Calculated properties

* amorphous Ga-Zn oxide (Ga:Zn = 5:1), O atom (bonded to 3 Ga; 2.31 Å from the defect) at an O vacancy holding two H (charge 0; as two H on metals; the missing O was bonded to 3 Ga; nearest metals Ga at 1.9 Å, Ga at 2.1 Å, Ga at 2.6 Å, Ga at 3.0 Å and Ga at 3.4 Å): HSE06 on r2SCAN geometries (remark: such values missed their lab check; a learned potential made the glass) nuclear quadrupole coupling constant C_Q of ¹⁷O 5.10 MHz
* non-crystalline Ga-Zn oxide of metal composition Ga:Zn = 1:5, Zn atom (bonded to 4 O; 2.63 Å from the defect) at interstitial H (charge +1; as a hydroxyl; nearest metals Zn at 2.4 Å, Zn at 2.5 Å, Zn at 2.5 Å, Zn at 2.6 Å and Zn at 2.6 Å): HSE06 on r2SCAN geometries (remark: such values missed their lab check; a learned potential made the glass) ⁶⁷Zn C_Q 17.9 MHz
* ZrN (space group Fm-3m, no. 225), tensile loading in the [110] direction, uniaxial stress state: DFT (PBEsol) true tensile stress at 15% strain 39.2 GPa, true tensile stress at 17.5% strain 42.6 GPa, true tensile stress at 20% strain 45.1 GPa
* GaN (space group P63mc) doped with 2.7×10²¹ cm⁻³ Zr (6.25% of the Ga sublattice), non-SOC calculation, ordered array of neutral impurities, host at its undoped r2SCAN lattice constants: HSE06 on r2SCAN geometries (remark: not checked against measurements; dopant states pin the Fermi level, so the carrier count is an estimate) ε_F − ε_c 1.595 eV